First-principles data

When the (111) surface of Cd2SiO4 (space group Fddd) is calculated with r2SCAN+rVV10, the semilocal electron affinity is 3.44 eV and the semilocal ionisation energy is 5.61 eV.

We ran r²SCAN on Sc2PdAg (space group No. 123) and found that its net moment is 0.0 μB/atom.

We ran r²SCAN on a (110)-oriented surface of Ag2In2GeS6 (space group No. 9) and found that its surface energy is 0.3 J/m2.

When HfNb8B12 (space group No. 71) is calculated with r²SCAN, the bulk modulus is 278 GPa.

We ran r²SCAN on a dilute solid solution of scandium in ordered Hf0.5Zr0.5C (space group No. 123) and found that its heat of solution of Sc is -1.09 eV, its heat of solution of Sc at saturation is 0.10 eV and its change of volume by one atom of Sc is 0.4 Å³.

We ran HSE06, as a correction to r2SCAN+rVV10 on a (010)-oriented surface of Mg2ZnS3 (space group No. 9) and found that its ionisation energy by HSE06 is 7.07 eV and its electron affinity by HSE06 is 2.91 eV.

When HfGeO4 (space group I41/a) is calculated with PBE0, the calculated least direct gap is 7.16 eV, the calculated band gap with spin-orbit coupling is 6.98 eV, the density is 8.46 g/cm³ and the energy above competing phases is -20 meV/atom.

When Y3BiS6 (space group P21/m) is calculated with DD-r2SCANH with spin-orbit coupling, the calculated band gap is 2.3 eV.

When a dilute solid solution of arsenic in Ga2Hf5N3 (space group No. 166) is calculated with r²SCAN, the heat of solution of As on N's site is 1.25 eV, the heat of solution of As on N's site at saturation is 2.92 eV and the change of volume by one atom of As on N's site is 16.7 Å³.

We ran r2SCAN+rVV10 on NaBa3In (space group No. 63) and found that its energy of formation is -0.2 eV/atom.

When Cu2CdSiS4 (space group No. 121) is calculated with HSE, the net moment is 0.0 μB/atom.

When ErTa2N4 (space group No. 63) is calculated with r²SCAN, the shear modulus is 168 GPa and the Young's modulus is 418 GPa.